BEEF-vdW gives Ag3LaZr2 in P4/mmm (remark: without LO-TO splitting) a top optical phonon of 149 cm-1.
EAM (force field) gives TaCo8 in I4/mmm (remark: without LO-TO splitting) a top optical phonon of 270 cm-1.
PET-OMat-S (machine-learned potential) predicts that TaCu3 in P-6m2 (remark: without LO-TO splitting) has a top optical phonon of 231 cm-1.
PET-OMat-S (machine-learned potential) gives Sc2CrCu9 in P4/mmm (remark: without LO-TO splitting) a top optical phonon of 242 cm-1.
rigid-ion Morse (force field) gives CaZrO3 in P4/mbm (remark: without LO-TO splitting) a top optical phonon of 927 cm-1.
PET-MAD-S 1.6 (machine-learned potential) gives ordered CdSe0.2Te0.8 in I-4 (remark: without LO-TO splitting) a top optical phonon of 165 cm-1.
PBEsol predicts that CaPbSeS in P4mm (remark: without LO-TO splitting) has a top optical phonon of 230 cm-1.
SevenNet-l3i5 (machine-learned potential) gives ScMnGe in P4/nmm (remark: without LO-TO splitting) a top optical phonon of 243 cm-1.